First-principles data

crystal  space group  theory  remark  enthalpy of formation [eV atom⁻¹]
intermetallic CuGaSn  P4/nmm, tetragonal  r²SCAN+SOC  -  0.0
Ga3BP3Sb  Amm2, orthorhombic  r²SCAN+D3(BJ)  -  -0.3
Ba4PCl5  Immm  HSE06  doubtful: it includes the strain energy of another functional's geometry  -2.4
Zn5CdS2Se4  P1, triclinic  MACE-MPA-0 (machine-learned potential)  -  -0.7
Y3LuSb2Te2  Cm, monoclinic  PET-OMAD-S (machine-learned potential)  -  -1.3
Hf2Nb2CN3  Pmm2  OFR2  doubtful: it includes the strain energy of another functional's geometry  -1.5
zirconium titanium carbide ZrTi3C4  Pm-3m, cubic  PBEsol  -  -0.8
cesium silver carbide CsAgC2  P42/mmc, tetragonal  r²SCAN-L  -  0.2